First-principles data

compound; system; method; remark; result
bare β-Mo2N(001); "reaction Hf(NMe2)4 → C8H23HfN4* + H* (by C-H scission, on the surface's metal atoms; Hf(NMe2)4 = tetrakis(dimethylamido)hafnium), 1.44 nm² cell, gas at 10 Pa"; transition-state theory on r²SCAN+rVV10; "this method missed its lab check on sticking probabilities; r2SCAN+rVV10's magnetism here may be an artefact; the slab has a lower form"; "Arrhenius activation energy for reaction from the adsorbed state (250 °C) 0.48 eV; log10(ν / s⁻¹) of the reaction out of the adsorbed state at 250 °C 12.8; lg(k/s⁻¹) for the reaction starting from the adsorbed state, 250 °C 8.1; base-10 logarithm of the reactive sticking coefficient, 250 °C 0.0"
amorphous SiO2 surface bearing 4.1 OH groups per nm²; "reaction [C8H18O3P]* + Mo(CO)6 → [C8H18O3P]Mo(CO)5* + CO at a full inhibitor layer of octylphosphonic acid (bound by OctPO3H2 + OH* → PC8H18O3* + H2O; 4.1 per nm²), 1.45 nm² cell, gas at 10 Pa"; transition-state theory on r²SCAN+rVV10; "not checked against measurements; a higher saddle may lie on the way; one patch of a glass that a learned potential made; the slab has a lower form; with estimated vibrations"; "Arrhenius activation energy for reaction from the adsorbed state (250 °C) 3.14 eV; log10(ν / s⁻¹) of the reaction out of the adsorbed state at 250 °C 12.1; lg(k/s⁻¹) for the reaction starting from the adsorbed state, 250 °C -18.1; log10 of the rate constant of the reverse reaction in s⁻¹ at 250 °C 12.5; base-10 logarithm of the reactive sticking coefficient, 250 °C -30.8"
amorphous Al2O3 with 7.2 OH per nm²; "reaction O-[C3H9Si]* + WF6 → O-WF5* + [C3H9Si]F at a full inhibitor layer of (dimethylamino)trimethylsilane (bound by SiMe3(NMe2) + H* → SiC3H9* + C2H7N; 2.7 per nm²), 1.11 nm² cell, gas at 10 Pa"; transition-state theory on optB88-vdW//r²SCAN+rVV10; "not checked against measurements; one patch of a glass that a learned potential made; the slab has a lower form; with estimated vibrations"; "Arrhenius activation energy for reaction from the adsorbed state (400 °C) 1.10 eV; lg(k/s⁻¹) for the reaction starting from the adsorbed state, 400 °C 2.2; log10 of the rate constant of the reverse reaction in s⁻¹ at 400 °C -5.4; base-10 logarithm of the reactive sticking coefficient, 400 °C -10.5"
amorphous HfO2 surface bearing 6.7 OH groups per nm²; "reaction O-H* + Hf(NMe2)4 → O-Hf(NMe2)3* + HNMe2 (Hf(NMe2)4 = tetrakis(dimethylamido)hafnium) at a full inhibitor layer of (dimethylamino)dimethyl(3,3,3-trifluoropropyl)silane (bound by SiMe2(C2H4CF3)(NMe2) + H* → SiC5H10F3* + C2H7N; 1.7 per nm²), 1.19 nm² cell, gas at 10 Pa"; transition-state theory on r²SCAN+rVV10; "not checked against measurements; a surface atom is drawn up, over an unknown barrier; from a constrained structure, not a true saddle; one patch of a glass that a learned potential made; the top may be a constrained point on the way into the layer; with estimated vibrations"; "Arrhenius activation energy for reaction from the adsorbed state (250 °C) 1.04 eV; log10(ν / s⁻¹) of the reaction out of the adsorbed state at 250 °C 9.3; lg(k/s⁻¹) for the reaction starting from the adsorbed state, 250 °C -0.8; log10 of the rate constant of the reverse reaction in s⁻¹ at 250 °C 6.4; base-10 logarithm of the reactive sticking coefficient, 250 °C -13.3"
bare Ru(0001) slab; "reaction Ru(tmm)(CO)3 → Ru(tmm)(CO)2* + CO* (Ru(tmm)(CO)3 = tricarbonyl(trimethylenemethane)ruthenium) at a full inhibitor layer of (dimethylamino)dimethyl(octyl)silane (bound by SiMe2(nOct)(NMe2) → SiC12H28N* + ½ H2; 1.9 per nm²), 1.57 nm² cell, gas at 10 Pa"; transition-state theory on r²SCAN+rVV10; "not checked against measurements; from a constrained structure, not a true saddle; the rate leaves out the wait in a deeper state, so may be far too fast; the top may be a constrained point on the way into the layer; with estimated vibrations"; "Arrhenius activation energy for reaction from the adsorbed state (250 °C) 0.61 eV; log10(ν / s⁻¹) of the reaction out of the adsorbed state at 250 °C 12.1; lg(k/s⁻¹) for the reaction starting from the adsorbed state, 250 °C 6.2; log10 of the rate constant of the reverse reaction in s⁻¹ at 250 °C -12.3; base-10 logarithm of the reactive sticking coefficient, 250 °C -2.8"
amorphous WO3 with 4.1 OH per nm² (a model of tungsten's native oxide); "reaction C5H13O2Si* + H2O → C5H14O3Si + H* at a full inhibitor layer of trimethoxy(propyl)silane (bound by Si(nPr)(OMe)3 + H* → SiC5H13O2* + CH4O; 2.0 per nm²), 1.46 nm² cell, gas at 10 Pa"; transition-state theory on ωB97M-V//r²SCAN+rVV10; "r2SCAN+rVV10 missed its lab check on layers' densities and losses; one patch of a glass that a learned potential made"; "Arrhenius activation energy for reaction from the adsorbed state (250 °C) 0.94 eV; lg(k/s⁻¹) for the reaction starting from the adsorbed state, 250 °C 1.5; log10 of the rate constant of the reverse reaction in s⁻¹ at 250 °C 3.2; kB T² d ln k_des/dT for the gaseous product at 250 °C 1.12 eV; log10 of the rate coefficient for desorption of the gaseous product in s⁻¹ at 250 °C 8.7; base-10 logarithm of the reactive sticking coefficient, 250 °C -11.4"
amorphous MoO3 with an OH density of 4.1 nm⁻², as a model of native Mo oxide; "reaction C6H6N* + H2 → aniline + H* at a full inhibitor layer of aniline (bound by aniline + OH* → C6H6N* + H2O; 2.7 per nm²), 1.46 nm² cell, gas at 10 Pa"; transition-state theory on HSE06-D3(BJ)//r²SCAN+rVV10; "r2SCAN+rVV10 missed its lab check on layers' densities and losses; a lower path may exist; a structure isn't fully relaxed; one patch of a glass that a learned potential made"; "Arrhenius activation energy for reaction from the adsorbed state (250 °C) 1.99 eV; lg(k/s⁻¹) for the reaction starting from the adsorbed state, 250 °C -9.4; log10 of the rate constant of the reverse reaction in s⁻¹ at 250 °C -0.2; base-10 logarithm of the reactive sticking coefficient, 250 °C -21.7"
clean distorted cubic-phase TaN(100); "reaction Ta(NMe2)5 → Ta(NMe2)4* + NMe2* (Ta(NMe2)5 = pentakis(dimethylamido)tantalum) at a full inhibitor layer of bis(dimethylamino)dimethylsilane (bound by SiMe2(NMe2)2 → SiC4H12N* + C2H6N*; 1.3 per nm²), less one molecule per cell,, 1.54 nm² cell, gas at 10 Pa"; transition-state theory on r²SCAN+rVV10; "not checked against measurements; from a constrained structure, not a true saddle; the ideal slab's distortion is peculiar to this cell; with estimated vibrations"; "Arrhenius activation energy for reaction from the adsorbed state (250 °C) 0.07 eV; log10(ν / s⁻¹) of the reaction out of the adsorbed state at 250 °C 13.1; lg(k/s⁻¹) for the reaction starting from the adsorbed state, 250 °C 12.4; log10 of the rate constant of the reverse reaction in s⁻¹ at 250 °C 10.9"
amorphous Si3N4 functionalized with fluorine at 4.3 atoms/nm² and NH at 4.3 groups/nm²; reaction N-H* + Hf(NEtMe)4 → N-Hf(NEtMe)3* + HNEtMe (Hf(NEtMe)4 = tetrakis(ethylmethylamido)hafnium), 1.16 nm² cell, gas at 10 Pa; transition-state theory on HSE06-D3(BJ)//r²SCAN+rVV10; "r2SCAN+rVV10 missed its lab check on sticking probabilities; crowded by its periodic images; its edge-sharing tetrahedra may be unusually reactive; one patch of a glass that a learned potential made; the slab has a lower form; with estimated vibrations"; "Arrhenius activation energy for reaction from the adsorbed state (250 °C) 0.59 eV; lg(k/s⁻¹) for the reaction starting from the adsorbed state, 250 °C 7.8; log10 of the rate constant of the reverse reaction in s⁻¹ at 250 °C 3.8; base-10 logarithm of the reactive sticking coefficient, 250 °C -1.2"
bare W(110); "reaction Hf(NMe2)4 → C8H23HfN4* + H* (by C-H scission; Hf(NMe2)4 = tetrakis(dimethylamido)hafnium) at a full inhibitor layer of pentanenitrile (bound by BuCN → C5H8N* + ½ H2; 2.7 per nm²), 1.48 nm² cell, gas at 10 Pa"; transition-state theory on r²SCAN+rVV10; "not checked against measurements; with estimated vibrations"; "Arrhenius activation energy for reaction from the adsorbed state (250 °C) 0.94 eV; log10(ν / s⁻¹) of the reaction out of the adsorbed state at 250 °C 8.5; lg(k/s⁻¹) for the reaction starting from the adsorbed state, 250 °C -0.5; base-10 logarithm of the reactive sticking coefficient, 250 °C -11.8"
Mo(110), with half a layer of O in threefold hollows (2×1); "reaction HfCl4 → HfCl3* + Cl* at a full inhibitor layer of aniline (bound by aniline → C6H6N* + ½ H2; 3.9 per nm²), less one molecule per cell,, 1.82 nm² cell, gas at 10 Pa"; transition-state theory on r²SCAN+rVV10; "not checked against measurements; from a constrained structure, not a true saddle; the top may be a constrained point on the way into the layer; with estimated vibrations"; "Arrhenius activation energy for reaction from the adsorbed state (250 °C) 0.54 eV; log10(ν / s⁻¹) of the reaction out of the adsorbed state at 250 °C 12.1; lg(k/s⁻¹) for the reaction starting from the adsorbed state, 250 °C 6.9; log10 of the rate constant of the reverse reaction in s⁻¹ at 250 °C 2.3; log10 of forward reaction events per site per second at 250 °C, disregarding the reverse reaction -0.1"
clean NiAl(110) surface; "reaction Hf(MeCp)2Me(OMe) → C14H19HfO* + H* (by C-H scission; Hf(MeCp)2Me(OMe) = methoxo(methyl)bis(methylcyclopentadienyl)hafnium), 0.92 nm² cell, gas at 10 Pa"; transition-state theory on r²SCAN+rVV10; this method missed its lab check on sticking probabilities; "Arrhenius activation energy for reaction from the adsorbed state (250 °C) 0.82 eV; log10(ν / s⁻¹) of the reaction out of the adsorbed state at 250 °C 12.7; lg(k/s⁻¹) for the reaction starting from the adsorbed state, 250 °C 4.9; log10 of the rate constant of the reverse reaction in s⁻¹ at 250 °C 5.4; base-10 logarithm of the reactive sticking coefficient, 250 °C -4.6"
bare Cu(111) slab; "reaction Ru(tmm)(CO)3 → Ru(tmm)(CO)2* + CO* (Ru(tmm)(CO)3 = tricarbonyl(trimethylenemethane)ruthenium) at a full inhibitor layer of p-toluidine (bound by toluidine → C7H8N* + ½ H2; 4.0 per nm²), 1.48 nm² cell, gas at 10 Pa"; transition-state theory on optB88-vdW//r²SCAN+rVV10; "not checked against measurements; a surface atom is drawn up, over an unknown barrier; an unconfirmed saddle; the inhibitors move aside, over an unknown barrier; with estimated vibrations"; "Arrhenius activation energy for reaction from the adsorbed state (250 °C) 1.78 eV; lg(k/s⁻¹) for the reaction starting from the adsorbed state, 250 °C -4.6; log10 of the rate constant of the reverse reaction in s⁻¹ at 250 °C 8.5; log10 of forward reaction events per site per second at 250 °C, disregarding the reverse reaction -13.6"
OH-terminated wz-CoO(0001), 5.7 bridge-bonded OH per nm², a model for cobalt's native oxide; reaction Mo(PhEt)2 → Mo(PhEt)* + PhEt (Mo(PhEt)2 = bis(ethylbenzene)molybdenum), 1.40 nm² cell, gas at 10 Pa; transition-state theory on optB88-vdW//r²SCAN+rVV10; "r2SCAN+rVV10 missed its lab check on sticking probabilities; a lower path may exist; this method nearly closes the oxide's gap"; "Arrhenius activation energy for reaction from the adsorbed state (250 °C) 0.73 eV; lg(k/s⁻¹) for the reaction starting from the adsorbed state, 250 °C 6.2; log10 of the rate constant of the reverse reaction in s⁻¹ at 250 °C -2.8; base-10 logarithm of the reactive sticking coefficient, 250 °C -1.4"
clean TiN(100) surface; "reaction [C6H6N]* + GaCl3 → Cl* + [C6H6N]GaCl2 at a full inhibitor layer of aniline (bound by aniline → C6H6N* + ½ H2; 4.5 per nm²), 1.78 nm² cell, gas at 10 Pa"; transition-state theory on rev-vdW-DF2//r²SCAN+rVV10; "not checked against measurements; an unconfirmed saddle; its electronic state is in doubt; with estimated vibrations"; "Arrhenius activation energy for reaction from the adsorbed state (250 °C) 1.65 eV; lg(k/s⁻¹) for the reaction starting from the adsorbed state, 250 °C -2.8"
GaN(0001) with 3/4 ML OH and 1/4 ML H2O on the top-layer Ga atoms; reaction O-H* + Ru(EtCp)2 → O-Ru(EtCp)* + EtCpH (Ru(EtCp)2 = bis(ethylcyclopentadienyl)ruthenium), 1.05 nm² cell, gas at 10 Pa; transition-state theory on HSE06-D3(BJ)//r²SCAN+rVV10; "r2SCAN+rVV10 missed its lab check on sticking probabilities; a lower path may exist; the polar slab has an unscreened field; the slab has a lower form"; "Arrhenius activation energy for reaction from the adsorbed state (250 °C) 2.65 eV; lg(k/s⁻¹) for the reaction starting from the adsorbed state, 250 °C -13.3; log10 of the rate constant of the reverse reaction in s⁻¹ at 250 °C 4.4; base-10 logarithm of the reactive sticking coefficient, 250 °C -23.8"
hydroxylated hexagonal La2O3(0001), with 10.0 OH per nm²; "reaction O-H* + Ru(EtCp)2 → O-Ru(EtCp)* + EtCpH (Ru(EtCp)2 = bis(ethylcyclopentadienyl)ruthenium) at a full inhibitor layer of aniline (bound by aniline + OH* → C6H6N* + H2O; 3.3 per nm²), less one molecule per cell,, 1.20 nm² cell, gas at 10 Pa"; transition-state theory on rev-vdW-DF2//r²SCAN+rVV10; "not checked against measurements; the slab has a lower form; the surface has many forms, and lower ones may exist; with estimated vibrations"; "Arrhenius activation energy for reaction from the adsorbed state (250 °C) 2.63 eV; lg(k/s⁻¹) for the reaction starting from the adsorbed state, 250 °C -12.5; base-10 logarithm of the reactive sticking coefficient, 250 °C -24.2"
bare TiC(100); reaction HfCp(NMe2)3 → Hf(C5H5)(NMe2)2* + NMe2* (HfCp(NMe2)3 = (cyclopentadienyl)tris(dimethylamido)hafnium), 1.21 nm² cell, gas at 10 Pa; transition-state theory on optB88-vdW//r²SCAN+rVV10; "r2SCAN+rVV10 missed its lab check on sticking probabilities; a higher saddle may lie on the way; crowded by its periodic images; the saddle covers only part of the step; the saddle may be that of another motion"; "Arrhenius activation energy for reaction from the adsorbed state (250 °C) 0.45 eV; lg(k/s⁻¹) for the reaction starting from the adsorbed state, 250 °C 8.4; log10 of the rate constant of the reverse reaction in s⁻¹ at 250 °C 7.1; log10 of forward reaction events per site per second at 250 °C, disregarding the reverse reaction 3.4"
bare NiSi(010), in the setting Pnma, whose b is the shortest axis; "reaction Ru(EtCp)2 → C14H17Ru* + H* (by C-H scission; Ru(EtCp)2 = bis(ethylcyclopentadienyl)ruthenium) at a full inhibitor layer of aniline (bound by aniline → C6H6N* + H*; 2.7 per nm²), 1.13 nm² cell, gas at 10 Pa"; transition-state theory on optB88-vdW//r²SCAN+rVV10; "not checked against measurements; from a constrained structure, not a true saddle; the slab has a lower form; the top may be a constrained point on the way into the layer; with estimated vibrations"; "Arrhenius activation energy for reaction from the adsorbed state (250 °C) 1.74 eV; lg(k/s⁻¹) for the reaction starting from the adsorbed state, 250 °C -3.8; log10 of the rate constant of the reverse reaction in s⁻¹ at 250 °C -1.3; base-10 logarithm of the reactive sticking coefficient, 250 °C -11.2"
clean (001) surface of C54-TiSi2; "reaction Ru(EtCp)(dmpd) → C14H19Ru* + H* (by C-H scission; Ru(EtCp)(dmpd) = (2,4-dimethylpentadienyl)(ethylcyclopentadienyl)ruthenium), 1.57 nm² cell, gas at 10 Pa"; transition-state theory on rev-vdW-DF2//r²SCAN+rVV10; "this method missed its lab check on sticking probabilities; a higher saddle may lie on the way; its electronic state is in doubt; the adsorbed molecule has a nearly broken bond; the slab has a lower form; with estimated vibrations"; "Arrhenius activation energy for reaction from the adsorbed state (250 °C) 0.68 eV; lg(k/s⁻¹) for the reaction starting from the adsorbed state, 250 °C 6.8"
bare Pt(111) slab; "reaction Ru(tmm)(CO)3 → Ru(tmm)(CO)2* + CO* (Ru(tmm)(CO)3 = tricarbonyl(trimethylenemethane)ruthenium) at a full inhibitor layer of 3-hexyne (bound by hexyne → C6H9* + ½ H2; 3.0 per nm²), less one molecule per cell,, 1.67 nm² cell, gas at 10 Pa"; transition-state theory on r²SCAN+rVV10; "not checked against measurements; from a constrained structure, not a true saddle; the top may be a constrained point on the way into the layer; with estimated vibrations"; "Arrhenius activation energy for reaction from the adsorbed state (250 °C) 0.36 eV; log10(ν / s⁻¹) of the reaction out of the adsorbed state at 250 °C 13.5; lg(k/s⁻¹) for the reaction starting from the adsorbed state, 250 °C 10.0; log10 of the rate constant of the reverse reaction in s⁻¹ at 250 °C -0.2; log10 of forward reaction events per site per second at 250 °C, disregarding the reverse reaction 1.8"
Si(100)-(2×1), with one Cl on each dimer atom; reaction Mo(PhEt)2 → Mo(PhEt)* + PhEt (Mo(PhEt)2 = bis(ethylbenzene)molybdenum), 1.18 nm² cell, gas at 10 Pa; transition-state theory on r²SCAN+rVV10; "this method missed its lab check on sticking probabilities; a lower path may exist; an electron probably moves on adsorption; from a constrained structure, not a true saddle; its electronic state is in doubt; with estimated vibrations"; "Arrhenius activation energy for reaction from the adsorbed state (250 °C) 2.29 eV; log10(ν / s⁻¹) of the reaction out of the adsorbed state at 250 °C 11.1; lg(k/s⁻¹) for the reaction starting from the adsorbed state, 250 °C -11.0"
amorphous Ta2O5 surface bearing 4.7 OH groups per nm²; "reaction [C2H5O]* + MoCl5 → Cl* + [C2H5O]MoCl4 at a full inhibitor layer of ethanol (bound by EtOH + OH* → C2H5O* + H2O; 4.7 per nm²), less one molecule per cell,, 1.27 nm² cell, gas at 10 Pa"; transition-state theory on optB88-vdW//r²SCAN+rVV10; "not checked against measurements; from a constrained structure, not a true saddle; one patch of a glass that a learned potential made; the slab has a lower form; the top may be a constrained point on the way into the layer; with estimated vibrations"; "Arrhenius activation energy for reaction from the adsorbed state (400 °C) 0.86 eV; lg(k/s⁻¹) for the reaction starting from the adsorbed state, 400 °C 5.5"
bare Ir(111) slab; "reaction MoO2Cl2 → MoO2Cl* + Cl* at a full inhibitor layer of butanethiol (bound by BuSH → C4H9S* + ½ H2; 5.7 per nm²), less one molecule per cell,, 1.59 nm² cell, gas at 10 Pa"; transition-state theory on optB88-vdW//r²SCAN+rVV10; "not checked against measurements; from a constrained structure, not a true saddle; the adsorbed precursor is ionized, so this holds only at about one per cell; the top may be a constrained point on the way into the layer; with estimated vibrations"; "Arrhenius activation energy for reaction from the adsorbed state (400 °C) 0.58 eV; lg(k/s⁻¹) for the reaction starting from the adsorbed state, 400 °C 7.8; log10 of forward reaction events per site per second at 400 °C, disregarding the reverse reaction 2.8"
rutile SnO2(110) bearing 4.7 on-top (terminal) OH and 4.7 bridging OH per square nanometre; reaction O-H* + MoO2Cl2 → O-MoO2Cl* + HCl, 1.29 nm² cell, gas at 10 Pa; transition-state theory on r²SCAN+rVV10; "this method missed its lab check on sticking probabilities; sensitive to the slab's thickness"; "Arrhenius activation energy for reaction from the adsorbed state (250 °C) 0.60 eV; log10(ν / s⁻¹) of the reaction out of the adsorbed state at 250 °C 13.3; lg(k/s⁻¹) for the reaction starting from the adsorbed state, 250 °C 7.6; log10 of the rate constant of the reverse reaction in s⁻¹ at 250 °C 10.1; base-10 logarithm of the reactive sticking coefficient, 250 °C -1.1"
Cu2O(100) with 5.6 bridging OH per nm² (a model of copper's native oxide), carrying the product of O-H* + MoO2(acac)2 → O-MoO2(acac)* + Hacac; reaction MoO2(acac)* + H2 → MoHO2* + Hacac, 1.43 nm² cell, gas at 10 Pa; transition-state theory on r²SCAN+rVV10; "not checked against measurements; the precursor's own reaction is doubtful"; "Arrhenius activation energy for reaction from the adsorbed state (250 °C) 1.17 eV; log10(ν / s⁻¹) of the reaction out of the adsorbed state at 250 °C 11.1; lg(k/s⁻¹) for the reaction starting from the adsorbed state, 250 °C -0.2; log10 of the rate constant of the reverse reaction in s⁻¹ at 250 °C 9.3; kB T² d ln k_des/dT for the gaseous product at 250 °C 0.82 eV; lg(A/s⁻¹), desorption of the gaseous product, T = 250 °C 18.1"
Si0.5Ge0.5(100), with OH on each dimer's Si and H on its Ge, on alternate sides of the row; reaction O-H* + Ru(EtCp)2 → O-Ru(EtCp)* + EtCpH (Ru(EtCp)2 = bis(ethylcyclopentadienyl)ruthenium), 1.22 nm² cell, gas at 10 Pa; transition-state theory on HSE06-D3(BJ)//r²SCAN+rVV10; "r2SCAN+rVV10 missed its lab check on sticking probabilities; one random arrangement of the alloy"; "Arrhenius activation energy for reaction from the adsorbed state (250 °C) 2.20 eV; lg(k/s⁻¹) for the reaction starting from the adsorbed state, 250 °C -9.7; log10 of the rate constant of the reverse reaction in s⁻¹ at 250 °C 7.2; base-10 logarithm of the reactive sticking coefficient, 250 °C -17.9"
disordered RuO2 adlayer on Ru(0001) with surface OH coverage of 3.8 per nm² (model of native RuOx on Ru); "reaction Ru(EtCp)2 → C14H17Ru* + H* (by C-H scission; Ru(EtCp)2 = bis(ethylcyclopentadienyl)ruthenium) at a full inhibitor layer of acetylacetone (enol) (bound by Hacac + OH* → C5H7O2* + H2O; 2.5 per nm²), less one molecule per cell,, 1.57 nm² cell, gas at 10 Pa"; transition-state theory on r²SCAN+rVV10; "not checked against measurements; one patch of a glass that a learned potential made; with estimated vibrations"; "Arrhenius activation energy for reaction from the adsorbed state (250 °C) 1.78 eV; log10(ν / s⁻¹) of the reaction out of the adsorbed state at 250 °C 13.5; lg(k/s⁻¹) for the reaction starting from the adsorbed state, 250 °C -3.6; log10 of the rate constant of the reverse reaction in s⁻¹ at 250 °C 3.7; log10 of forward reaction events per site per second at 250 °C, disregarding the reverse reaction -6.3"